| Formula | Space group | Theory | Remark | Mixing enthalpy with respect to P6̄m2 SrGaSi and P6̄m2 BaGaSi [meV atom⁻¹] |
|---|---|---|---|---|
| ordered Ba₀.₂₅Sr₀.₇₅GaSi | P6̄m2, No. 187 | DFT (LDA) | doubtful: it includes the strain energy of another functional's geometry | 6.491 |